[r²SCAN on HSE06 geometries] wurtzite aluminum nitride, Zr–Y defect pair (Zr_Al–Y_Al), charge -1, spin 1, about Cs symmetry, nucleus: Al with 4 N at 1.83 to 1.90 Å, 3.2 Å from the atom with the most spin, mean of 2 alike (remark: sensitive to the k-mesh; the isotropic part lacks core polarization): isotropic hyperfine parameter a for ²⁷Al = 14.7 MHz, ²⁷Al anisotropic hyperfine constant b (A∥ = a + 2b) = 0.88 MHz
[DD-PBE0 on HSE06 geometries] α-alumina (No. 167), Si–Mg defect pair (Si_Al–Mg_Al), charge +1, spin 1/2, about C1 symmetry, nucleus: Al with 6 O at 1.83 to 2.05 Å, 2.05 Å from the atom with the most spin (remark: the isotropic part lacks core polarization): isotropic hyperfine parameter a for ²⁷Al = -9.38 MHz, ²⁷Al anisotropic hyperfine constant b (A∥ = a + 2b) = 0.95 MHz